[GLLB-SC] BiSb3Te6, sheet: harmonic mean of the directional hole effective masses = 0.636 m_0
[GLLB-SC] WMoSe₂Te₂ (Cm) (remark: doubtful): harmonic mean of the directional hole effective masses = 1.576 m_0
[PBE+D4+U] Cs₂CuAlBr₆ (Fm3̄m) (remark: doubtful): harmonic mean of the directional hole effective masses = 0.821 m_0
[PBEsol] InGaN₂ (P6₃mc), at 8 GPa: harmonic mean of the directional hole effective masses = 0.689 m_0
[revTPSS] Sn₂GeSiN₄ (Pmc2₁) (remark: doubtful): harmonic mean of the directional hole effective masses = 0.393 m_0
[PBE] Sr2ZrSnO6 (Pmna) (remark: doubtful): harmonic mean of the directional hole effective masses = 2.073 m_0
[GLLB-SC] SiGe (P3m1): harmonic mean of the directional hole effective masses = 0.162 m_0
[GFN1-xTB (tight binding)] titanium disulfide (I4̄2d) (remark: doubtful: it relaxed to a cell whose proportions differ from the given one's by over 8%): harmonic mean of the directional hole effective masses = 2.560 m_0
[PBE+D3(BJ)] W₄S₇Se (P3m1), +1% biaxial strain in the (0001) plane, other dimensions held: harmonic mean of the directional hole effective masses = 0.769 m_0, E_strain = 3.089 meV/atom, average of the two in-plane principal stresses (tension taken as positive) = 2.879 GPa
[r2SCAN+rVV10] W₂Se₃S (Cm), +3% biaxial strain in the (100) plane: harmonic mean of the directional hole effective masses = 0.681 m_0, E_strain = 26.78 meV/atom, average of the two in-plane principal stresses (tension taken as positive) = 6.891 GPa
[LDA] potassium phosphide (P6₃/mmc), +1.8% shear strain between [1-100] and [0001] (remark: doubtful): harmonic mean of the directional hole effective masses = 1.508 m_0
[LAK] Ba2TiSnO6 (P4/mmm) (remark: doubtful): harmonic mean of the directional hole effective masses = 1.494 m_0
[PBEsol] BaZnCO₃F₂ (P6₃/m) (remark: doubtful): harmonic mean of the directional hole effective masses = 9.107 m_0
[optB88-vdW] Hf3ZrO8 (Amm2), +0.8% uniaxial strain along [100] (remark: doubtful): harmonic mean of the directional hole effective masses = 1.230 m_0
[GFN1-xTB (tight binding)] W3MoSe8 (Imm2), +1% biaxial strain in the (001) plane, other dimensions held: harmonic mean of the directional hole effective masses = 1.166 m_0
[optB88-vdW] HgCdTe₂ (R3m), on the lattice of PbCdTe2 (remark: doubtful: the gap is so narrow that the bands may be inverted): harmonic mean of the directional hole effective masses = 0.128 m_0
[r2SCAN] Sr2AlNbO6 (P4/mmm) (remark: doubtful): harmonic mean of the directional hole effective masses = 1.378 m_0
[r2SCAN] Ba₄SrZr₅O₁₅ (Cmmm) (remark: doubtful): harmonic mean of the directional hole effective masses = 1.300 m_0
[RPBE] BaSrHf₂O₆ (P4/mmm), +1% uniaxial strain along [110] (remark: doubtful): harmonic mean of the directional hole effective masses = 1.312 m_0
[PBE] spinel cadmium indate (Fd3̄m), +2.25% biaxial strain in the (110) plane (remark: doubtful): harmonic mean of the directional hole effective masses = 2.243 m_0
[LAK] Hf₃GeO₈ (Cmmm), at 12 GPa (remark: doubtful): harmonic mean of the directional hole effective masses = 0.871 m_0
[PBEsol] ScInN₂ (P4/mmm), +1.5% uniaxial strain along [001], other dimensions held: harmonic mean of the directional hole effective masses = 0.504 m_0, E_strain = 2.237 meV/atom, σ_uniaxial (tensile > 0) = 4.248 GPa
[PBEsol] ZrGeSi₂O₈ (C2) (remark: doubtful): harmonic mean of the directional hole effective masses = 3.122 m_0
[PBE] Ge₃Si₇ (Cm), +2.4% uniaxial strain along [100], other dimensions held: harmonic mean of the directional hole effective masses = 0.169 m_0, E_strain = 6.115 meV/atom, σ_uniaxial (tensile > 0) = 3.772 GPa